Computed values

1. CaRuO5 (Cc): r²SCAN (remark: the magnetic order is undecided) net magnetic moment 0.0 μB/atom
2. Ti₂GeO₃ (P4/mmm, No. 123): r2SCAN+U (remark: the magnetic order is undecided) net magnetic moment 0.0 μB/atom
3. SrGeO₂ (P1̄, No. 2): r²SCAN net magnetic moment 0.0 μB/atom
4. Ba3Cd2Sc2As2O5 (I4/mmm): r²SCAN net magnetic moment 0.0 μB/atom
5. YLa₅Ge₄ (C2/m, No. 12): r²SCAN (remark: the magnetic order is undecided) net magnetic moment 0.0 μB/atom
6. Mg3W7N12 (R-3): r²SCAN net magnetic moment 0.0 μB/atom
7. CoNi₅LiO₈ (Immm, No. 71): r2SCAN+U net magnetic moment 0.4 μB/atom
8. GaRu₃FeMoTiGe (P4/nmm, No. 129): r²SCAN (remark: the magnetic order is undecided) net magnetic moment 0.0 μB/atom
9. CuNi2O3 (Ama2): r2SCAN+U net magnetic moment 0.0 μB/atom
10. Tc₃HfCu₃CaO₁₂ (P1, No. 1): r2SCAN+U net magnetic moment 0.0 μB/atom
11. CdY₂S₄ (I4̄m2, No. 119): r2SCAN+rVV10 net magnetic moment 0.0 μB/atom
12. Ba2ZnCoO4 (P3121): r2SCAN+U net magnetic moment 0.0 μB/atom
13. RuCaSb₂Te₆ (Pmn2₁, No. 31): r²SCAN (remark: the magnetic order is undecided) net magnetic moment 0.0 μB/atom
14. Co₃Sc₄B₄ (P6/mmm, No. 191): r²SCAN (remark: the magnetic order is undecided) net magnetic moment 0.0 μB/atom
15. Hf3PtC2 (P21/m): r²SCAN net magnetic moment 0.0 μB/atom
16. SnMnZn₂Cu₂O₆ (Pm, No. 6): r2SCAN+U net magnetic moment 0.0 μB/atom